crystal & space group & case & method & remark & result \\
\hline
AuCoP & #216 & - & r2SCAN+rVV10 & - & theoretical band gap E$_{g}$ 0.00 eV \\
SrPbSe$_{2}$ & #123 & - & WC & - & theoretical smallest valence-to-conduction band gap at the same k-point 0.811 eV \\
GeInSbSe & #156 & - & HSE06+D3(BJ) & - & effective mass of electrons 0.08 m₀ \\
LaNiAgGa & R3m & on the lattice of LaNiCuGa & r2SCAN+rVV10 & - & theoretical band gap E$_{g}$ 0.00 eV \\
VInO$_{2}$ & #166 & - & r2SCAN+D3(BJ) & - & total magnetic moment per atom 0.46 μB per atom \\
MoV$_{3}$C$_{4}$ & #25 & - & v2-sregTM & - & electronic DOS in a window of about ±0.2 eV centered on the Fermi energy 0.718 states/eV per atom \\
Mg$_{2}$Cd$_{2}$ZnSe$_{5}$ & #119 & - & PBEsol & - & harmonic average of the effective mass of holes over crystal directions 0.322 m₀; Hill shear modulus 16.78 GPa; VRH Young's modulus 45.46 GPa; stiffness matrix element C11 80.16 GPa; stiffness matrix element C12 30.55 GPa \\
KHSe & R3m & - & MACE-MPA-0 (machine-learned potential) & - & softest optical mode frequency at q = 0 (negative if unstable) 99.43 cm^-1 \\
ZrMn$_{4}$Cu & #216 & - & r2SCAN & - & enthalpy of formation 0.35 eV per atom \\
Fe$_{6}$ZnGe & #123 & - & r2SCAN & without LO-TO splitting & highest Γ-point phonon frequency 308 cm^-1 \\
B20 CoSi & P213 & -1.2% uniaxial strain along [110] & PBEsol+DMFT & - & largest long-lived d-shell local moment in the paramagnetic state 0.060 μ_B; largest equal-time local magnetic moment of any d shell 1.312 μ_B; m*/m$_{band}$ 1.272 \\
Hf$_{3}$TiCN$_{3}$ & #47 & - & PBEsol & without LO-TO splitting & highest Γ-point phonon frequency 649 cm^-1 \\
SnZrI$_{5}$Cl & #1 & - & r2SCAN & - & bulk modulus B 13 GPa \\
Li$_{2}$YSbTe$_{4}$ & #10 & - & PBEsol & doubtful & average electronic part of the relative permittivity 13.35; isotropically averaged refractive index n(λ → ∞) 3.654 \\
SrLaKSSe$_{2}$ & #63 & - & r2SCAN & - & effective mass of electrons 0.77 m₀ \\
Zn$_{6}$SeS$_{5}$ & #157 & - & MS2 & doubtful: it includes the strain energy of another functional's geometry & enthalpy of mixing ΔH$_{mix}$ from the P63mc end members ZnS and ZnSe 6.160 meV atom⁻¹ \\